Computed values

Q: What does PBEsol ΔSCF on r2SCAN+rVV10 geometries give for a Mo atom (bonded to 6 F, and to O of the surface) of intact adsorbed MoF6 on amorphous Al2O3 surface at a coverage of 7.2 OH per nm² (coverage 0.90 per nm²) (remark: its lab check passed, but had no case like this; one small patch, and a learned potential made the glass; the surface is metastable, as it has a lower form; includes a rearrangement of the slab; its calibration, in a metal, may not carry over; at best metastable, as a reacted form is lower; a bond of the surface opens; less sure, as electrons probably drifted into a level that the hole pulls down; functionals disagree widely; less sure for a transition metal in a compound)?
A: The Mo 3d5/2 binding energy (referenced to the vacuum level of the adsorbate-free surface, calibrated to one measured line) is 239.13 eV.